wurtzite GaN (P6₃mc), Coᵢ center, charge +2, spin 3/2, about C3v symmetry, nucleus: N with 4 Ga at 2.00 to 2.09 Å and 1 Co at 2.04 Å, 2.04 Å from the atom with the most spin, mean of 3 alike
functional: DD-PBE0 on HSE06 geometries
remark: the sign means little, as η is near 1
quadrupole coupling eQVzz/h of ¹⁴N: -0.54 MHz

beta-Si₃N₄, Taᵢ center, charge +1, spin 1, about S6 symmetry, nucleus: N with 3 Si at 1.73 to 1.74 Å, 3.29 Å from the atom with the most spin, mean of 6 alike
functional: r2SCAN on HSE06 geometries
quadrupole coupling eQVzz/h of ¹⁴N: -2.27 MHz
net spin on the atom (in its Voronoi cell): 0.029 electrons